| crystal | space group | case | method | result |
|---|---|---|---|---|
| ilmenite-type MgSnO3 | R-3 | - | PBE0 | optical permittivity ε_opt 3.42; lowest optical phonon frequency at Γ 160 cm^-1; top of the phonon spectrum at Γ with the LO–TO correction applied 706 cm^-1 |
| Ca₃ZnTe₄ | P-43m, #215 | - | r2SCAN+rVV10, for one domain at 0 K | absolute c-axis piezoelectric strain coefficient d_33 0.0 pC/N |
| Cu₂Al₂SeS₃ | C2, #5 | - | r2SCAN | largest principal value of the r2SCAN BTE lattice thermal conductivity tensor at 300 K 6.32 W/m-K |
| Mg₂SnGeN₄ | Pc, #7 | temperature: 300 | r2SCAN | lattice thermal conductivity κ_L in the c direction at 300 K from the phonon BTE with the r2SCAN functional 46.15 W/m-K |